1. gaseous AlMe2(AsH3)⁻, singlet, in loosely held pieces, anion of: (arsine)dimethylaluminium: ωB97M-V//ωB97X-D3(BJ) E(triplet) − E(singlet) 0.39 eV